Calculated properties

At the r2SCAN + one-dimensional multiphonon theory with HSE06 coupling level, the Hg_Zr defect in baddeleyite (zirconium oxide) (net spin 1 μB at charge +1 and 0 μB at charge 0, in a metastable form at charge +1) (remark: the host also self-traps holes; from an extrapolated curve; such values missed their lab check badly, and real capture can be far faster) shows a hole capture cross section by direct multiphonon emission at 300 K for the defect in charge state 0 of 2.8e-15 cm².
According to HSE06 + one-dimensional multiphonon theory, Li on Zn's site next to a vacancy of In in InGaZnO4 in P2/m (with its cations ordered, on the In site with 6 O neighbours at a mean 2.19 Å, net spin 2 μB at charge 0 and 1 μB at charge -1) (remark: the same atoms are lower as another defect; such values missed their lab check badly, and real capture can be far faster) has an electron capture cross section by direct multiphonon emission at 300 K for the defect in charge state 0 of 3e-17 cm², an electron capture cross section by direct multiphonon emission at 150 K for the defect in charge state 0 of 9.7e-18 cm², an electron capture cross section by direct multiphonon emission at 450 K for the defect in charge state 0 of 6e-17 cm², a direct multiphonon electron capture coefficient at 300 K for the defect in charge state 0 of 6.9e-10 cm³/s and an activation energy of the electron capture cross-section near 300 K, charge state 0 of 0.05 eV.
According to r2SCAN + one-dimensional multiphonon theory with HSE06 coupling, the C_i defect in monoclinic hafnium dioxide in P21/c (net spin 0 μB at charge 0 and 1 μB at charge -1, in a metastable form at charge 0) (remark: one charge is never the lowest (negative U); from an extrapolated curve; depends on where the coupling is taken; such values missed their lab check badly, and real capture can be far faster) has an electron capture cross section by direct multiphonon emission at 300 K for the defect in charge state 0 of 8.7e-15 cm².
At the HSE06 + one-dimensional multiphonon theory level, Ag on Zn's site in wurtzite ZnO in P63mc (net spin 1 μB at charge 0 and 0 μB at charge -1) (remark: depends on where the coupling is taken; such values missed their lab check badly, and real capture can be far faster) shows an electron capture cross section by direct multiphonon emission at 300 K for the defect in charge state 0 of 3.8e-17 cm², an electron capture cross section by direct multiphonon emission at 150 K for the defect in charge state 0 of 2.7e-17 cm², an electron capture cross section by direct multiphonon emission at 450 K for the defect in charge state 0 of 5.6e-17 cm², a direct multiphonon electron capture coefficient at 300 K for the defect in charge state 0 of 9e-10 cm³/s and an activation energy of the electron capture cross-section near 300 K, charge state 0 of 0.02 eV.
According to HSE06 + one-dimensional multiphonon theory, the Vac_O defect in ordered Hf0.5Zr0.5O2 in Pc (on the O site with 2 Hf + 2 Zr neighbours at a mean 2.19 Å, net spin 1 μB at charge +1 and 0 μB at charge 0, in a metastable form at charge +1) (remark: other routes probably dominate; such values missed their lab check badly, and real capture can be far faster) has an electron capture cross section by direct multiphonon emission at 300 K for the defect in charge state +1 of 2.9e-16 cm², an electron capture cross section by direct multiphonon emission at 150 K for the defect in charge state +1 of 2e-16 cm², an electron capture cross section by direct multiphonon emission at 450 K for the defect in charge state +1 of 5.1e-16 cm², a direct multiphonon electron capture coefficient at 300 K for the defect in charge state +1 of 2.5e-09 cm³/s and an activation energy of the electron capture cross-section near 300 K, charge state +1 of 0.03 eV.
According to HISS + one-dimensional multiphonon theory with HSE06 coupling, the Pt_i defect in wurtzite gallium mononitride (net spin 0 μB at charge +2 and 1 μB at charge +1) (remark: such values missed their lab check badly, and real capture can be far faster) has a hole capture cross section by direct multiphonon emission at 300 K for the defect in charge state +1 of 3.1e-17 cm².
At the HISS + one-dimensional multiphonon theory with HSE06 coupling level, interstitial Si in zinc-blende SiGe in F-43m (an ordered alloy, net spin 0 μB at charge +2 and 1 μB at charge +1) (remark: it has rearranged away from the named sites; one charge is never the lowest (negative U); one vibration describes it poorly; such values missed their lab check badly, and real capture can be far faster) shows a hole capture cross section by direct multiphonon emission at 300 K for the defect in charge state +1 of 1.7e-16 cm².
According to HSE06 + one-dimensional multiphonon theory, the Y_Al defect in α-aluminium oxide in R-3c (net spin 1 μB at charge +1 and 0 μB at charge 0) (remark: from an extrapolated curve; such values missed their lab check badly, and real capture can be far faster) has a hole capture cross section by direct multiphonon emission at 300 K for the defect in charge state 0 of 2.7e-18 cm², a hole capture cross section by direct multiphonon emission at 150 K for the defect in charge state 0 of 1.3e-18 cm², a hole capture cross section by direct multiphonon emission at 450 K for the defect in charge state 0 of 5.8e-18 cm², a direct multiphonon hole capture coefficient at 300 K for the defect in charge state 0 of 2.2e-11 cm³/s and an apparent activation energy E_σ for hole capture at charge 0, from the cross-section near 300 K of 0.05 eV.
At the DD-r2SCAN + one-dimensional multiphonon theory with HSE06 coupling level, the Vac_Si defect in beta-trisilicon tetranitride (net spin 2 μB at charge 0 and 1 μB at charge -1) (remark: from an extrapolated curve; near or past the s-wave limit, so it only shows fast capture; such values missed their lab check badly, and real capture can be far faster) shows a hole capture cross section by direct multiphonon emission at 300 K for the defect in charge state -1 of 9.2e-15 cm².
According to HISS + one-dimensional multiphonon theory with HSE06 coupling, interstitial Zr in diamond cubic Si in Fd-3m (net spin 2 μB at charge +2 and 3 μB at charge +1) (remark: the spin is unsure; from an extrapolated curve; other routes probably dominate; such values missed their lab check badly, and real capture can be far faster) has a hole capture cross section by direct multiphonon emission at 300 K for the defect in charge state +1 of 2.7e-21 cm².
At the r2SCAN + one-dimensional multiphonon theory with HSE06 coupling level, H_i–Ga_Si in α-quartz silicon(IV) oxide in P3221 (net spin 1 μB at charge +1 and 0 μB at charge 0) (remark: one charge would lose its carrier to a band; depends on the cell's size; such values missed their lab check badly, and real capture can be far faster) shows a hole capture cross section by direct multiphonon emission at 300 K for the defect in charge state 0 of 1.1e-18 cm².
At the HSE06 + one-dimensional multiphonon theory level, Vac_C–Ti_Si in 4H-carborundum in P63mc (on the hexagonal site of C and the quasi-cubic site of Si, net spin 0 μB at charge 0 and 1 μB at charge -1) (remark: the spin is unsure; a lower electronic state was found; from an extrapolated curve; such values missed their lab check badly, and real capture can be far faster) shows an electron capture cross section by direct multiphonon emission at 300 K for the defect in charge state 0 of 2.2e-19 cm², an electron capture cross section by direct multiphonon emission at 150 K for the defect in charge state 0 of 1.5e-19 cm², an electron capture cross section by direct multiphonon emission at 450 K for the defect in charge state 0 of 4.1e-19 cm², a direct multiphonon electron capture coefficient at 300 K for the defect in charge state 0 of 4.3e-12 cm³/s and an activation energy of the electron capture cross-section near 300 K, charge state 0 of 0.03 eV.
According to HSE06 + one-dimensional multiphonon theory, the N_i defect in β-gallia in C2/m (net spin 1 μB at charge 0 and 0 μB at charge -1, in a metastable form at charge 0) (remark: the carrier changes its orbital on the way; the host also self-traps holes; from an extrapolated curve; other routes probably dominate; near or past the s-wave limit, so it only shows fast capture; such values missed their lab check badly, and real capture can be far faster) has a hole capture cross section by direct multiphonon emission at 300 K for the defect in charge state -1 of 3.6e-16 cm², a hole capture cross section by direct multiphonon emission at 150 K for the defect in charge state -1 of 2.5e-16 cm², a hole capture cross section by direct multiphonon emission at 450 K for the defect in charge state -1 of 7.1e-16 cm², a direct multiphonon hole capture coefficient at 300 K for the defect in charge state -1 of 2.2e-09 cm³/s and an apparent activation energy E_σ for hole capture at charge -1, from the cross-section near 300 K of 0.03 eV.
According to DD-r2SCAN + one-dimensional multiphonon theory with HSE06 coupling, the H_i defect in wurtzite aluminium nitride in P63mc (net spin 0 μB at charge +1 and 1 μB at charge 0, in a metastable form at charge +1) (remark: one charge is never the lowest (negative U); one vibration describes it poorly; from an extrapolated curve; other routes probably dominate; such values missed their lab check badly, and real capture can be far faster) has an electron capture cross section by direct multiphonon emission at 300 K for the defect in charge state +1 of 1.2e-13 cm².
According to DD-r2SCAN + one-dimensional multiphonon theory with HSE06 coupling, the Vac_O defect in hexagonal lanthanum(III) oxide (on the O site with 6 La neighbours at a mean 2.73 Å, net spin 1 μB at charge +1 and 0 μB at charge 0) (remark: other routes probably dominate; such values missed their lab check badly, and real capture can be far faster) has an electron capture cross section by direct multiphonon emission at 300 K for the defect in charge state +1 of 1.2e-16 cm².